First-principles data

Q: What does r2SCAN give for Y2Ru2Al [Immm]?
A: The high-frequency edge of the phonon DOS is 322 cm⁻¹, the average phonon frequency is 150 cm⁻¹, the Debye characteristic temperature from the first moment of the phonon spectrum is 287 K, the maximum phonon gap is 45 cm⁻¹, the zero-point vibrational energy (ZPVE) is 27.8 meV atom⁻¹ and the specific heat capacity at constant volume cV (T = 298 K) is 0.291 J/g·K.

Task: estimate the r2SCAN+rVV10 result for rhombohedral K4CdAs2 [R-3m, no. 166] (remark: without LO-TO splitting).
Answer: highest Γ-point phonon frequency 261 cm⁻¹

Task: estimate the r2SCAN+rVV10 and r2SCAN result for MgInAlSe4 [I-4].
Answer: max. thickness-shear k² 2.8 %, thin-film piezo coefficient e31f (max.) 0.23 C/m² and maximum thin-film energy harvesting figure of merit 0.74 GPa

Task: estimate the r2SCAN result for tetragonal Ca2TeF2 [I4/mmm, no. 139].
Answer: static dielectric constant κ 14